According to rVV10, SnGe3O4 [P1] (+2.25% biaxial strain in the (001) plane) has a theoretical smallest direct gap of 1.715 eV. At the HSE level, K2GeMoN4 [I-4] shows a theoretical smallest direct gap of 3.651 eV. According to TASK, 3R-MoS2 [#160] has a theoretical smallest direct gap of 2.017 eV. At the DD-r²SCANH level, monoclinic Ag2K2S4Th [#12] shows a theoretical smallest direct gap of 3.058 eV.